Computed values

tetragonal AsCuGa2S2 in No. 119 by r²SCAN => E_f -0.59 eV per atom
triclinic CuC2NH2Br in No. 2 by r2SCAN+SOC (remark: The undoped crystal's own electrons and holes change the coefficient by 10 μV/K or more up to 10¹⁹ per cm³ at 900 K, and the second set's often at heavier doping and lower temperature too. Those values hang on the gap, and on giving electrons and holes the same relaxation time. r2SCAN usually makes a gap too narrow. HSE06 gives these bands a gap of 2.04 eV) => undoped Seebeck coefficient along the best-conducting direction at 600 K -317 μV K⁻¹, undoped Seebeck coefficient along the best-conducting direction at 900 K -168 μV K⁻¹, undoped Seebeck coefficient along the second-best conducting direction at 600 K 36 μV K⁻¹, undoped Seebeck coefficient along the second-best conducting direction at 900 K -51 μV K⁻¹, Seebeck coeff. (intrinsic, 3rd most conductive direction, 600 K) 423 μV K⁻¹, Seebeck coeff. (intrinsic, 3rd most conductive direction, 900 K) 230 μV K⁻¹
InAlP2 in I-42d, at 600 K by r²SCAN => lattice thermal conductivity (kL) 12 W m⁻¹ K⁻¹, monoisotopic lattice thermal conductivity 12 W m⁻¹ K⁻¹, phonon thermal conductivity κph in grains of size 100 nm 4.1 W m⁻¹ K⁻¹, phononic thermal diffusivity 7.0 mm²/s, isochoric heat capacity Cv 1.74 MJ/(m³ K), heat-capacity-weighted anharmonic phonon linewidth as a percentage of frequency 1.3
PdPtAuIn in Pmmm by PBEsol+SOC => a-axis plasma energy 4.2 eV, plasma frequency along the b axis 3.4 eV, c-axis plasma frequency 3.0 eV
monoclinic MgSb4Se7 in No. 12, conduction electrons by r2SCAN+SOC (remark: The undoped crystal's own electrons and holes change the coefficient by 10 μV/K or more up to 10¹⁸ per cm³ at 600 K and up to 10¹⁹ at 900 K, and the second set's often at heavier doping and lower temperature too. Those values hang on the gap, and on giving electrons and holes the same relaxation time. r2SCAN usually makes a gap too narrow. HSE06 gives these bands a gap of 0.58 eV) => Seebeck coefficient at 600 K and a carrier concentration of 1e+18 cm⁻³ -340 μV K⁻¹, Seebeck coefficient at 600 K and a carrier concentration of 1e+19 cm⁻³ -220 μV K⁻¹, Seebeck coefficient at 600 K and a carrier concentration of 1e+20 cm⁻³ -94 μV K⁻¹
rhombohedral barium bismuthate, conduction electrons by HSE06+SOC => Seebeck coefficient at room temperature and a carrier concentration of 1e+18 cm⁻³ -416 μV K⁻¹, Seebeck coefficient at room temperature and a carrier concentration of 1e+19 cm⁻³ -224 μV K⁻¹, Seebeck coefficient at room temperature and a carrier concentration of 1e+20 cm⁻³ -75 μV K⁻¹
hexagonal MoSe2 (molybdenum diselenide) in No. 187 by r2SCAN+rVV10 => Mo–Se nearest-neighbor distance 2.53 Å
triclinic AlGaMgSe3Te in No. 1 by r2SCAN+rVV10 and r2SCAN => highest longitudinal piezoelectric constant e 0.21 C/m², longitudinal d_max 4.0 pC/N, largest shear piezoelectric modulus d 7.7 pC/N, hydrostatic charge coefficient dh (absolute value) 0.6 pC/N, maximum longitudinal piezoelectric voltage coefficient 51.1 mV m/N, square of the maximum thickness-mode electromechanical coupling factor 0.7 %